| Crystal | Space group | Case | Method | Remark | Result |
|---|---|---|---|---|---|
| SiS2 (silicon disulfide) | Pna21, orthorhombic | (110) facet, 13.9 Å thick layer | HSE06 | - | average nearest-neighbour interatomic distance 2.090 Å; extent of the slab's atomic coordinates along the surface normal 13.78 Å; separation of the closest pair of atoms 1.958 Å |
| Sr9In3O2 | P-3m1, trigonal | neutral indium vacancy defect (site 1 of 2), pure-element reservoirs, 28-atom supercell | vdW-DF3-opt1 | doubtful: it includes the strain energy of another functional's geometry | E_f 1.98 eV |